formula  space group  case  theory  remark  result
F6 Na1 Rb2 Tl1  No. 225  Pb-on-Tl substitution (PbTl), substituted fraction x = 1/4  HSE12s  -  calculated ε(lowest unoccupied) − ε(highest occupied) 1.516 eV; net spin magnetisation per cell 1 μB; highest spin moment of any atom 0.266 μB
C2 Nb1 Ta1 Ti2  No. 156  -  PBEsol  -  electronic DOS in a window of about ±0.4 eV centered on the Fermi energy 0.730 states/eV per atom
Ba2 Ga5 In1 Sr3  No. 187  Cd-on-Ga substitution (CdGa) (3-fold site), substituted fraction x = 1/20  LDA  -  electronic DOS in a window of about ±0.4 eV centered on the Fermi energy 0.566 states/eV per atom
Hg2 S1 Se3 Te1 Zn3  No. 6  -  revPBE0  doubtful: it includes the strain energy of another functional's geometry  alloy formation enthalpy from the R3m parent compounds Hg2Zn3Se4Te and Hg2Zn3S4Te 2.605 meV/atom
LuSi2NbO8  I-4  neutral Si vacancy (site 1 of 2), 60-atom cell  r2SCAN  -  net spin magnetisation per cell 4 μB; highest spin moment of any atom 0.718 μB
(100) Fe4 Pd2 Pt3 surface  No. 12  slab thickness = 8.0 Å  HSE12s  -  net spin moment 1.73 μ_B/atom
TaCu2  P6/mmm  -  PET-OMat-S (machine-learned potential)  -  ΔHf 0.04 eV per atom
RuGeSi  P4/nmm  (001) surface, 10.7 Å film  HISS+SOC  doubtful: it includes the strain energy of another functional's geometry  surface energy 1.30 J/m²
(11-20) Co1 Fe1 Mn2 surface  No. 160  slab thickness = 6.1 Å  PBEsol  doubtful  average nearest-neighbour interatomic distance 2.350 Å; slab thickness d between the centres of the outermost atoms 4.982 Å; shortest interatomic distance d_min 2.323 Å
Ca8 N4 P1  No. 216  -  PBEsol  -  bulk elastic modulus 52 GPa
Ga2 Hf1 Ti3  No. 26  -  HSE06  doubtful: it includes the strain energy of another functional's geometry  ΔHf -0.36 eV per atom
Be3 Cd2 Se7 Zn2  No. 8  Te-on-Se substitution (TeSe) (site 2 of 7), substituted fraction x = 1/21  r2SCAN  -  substitution energy 0.58 eV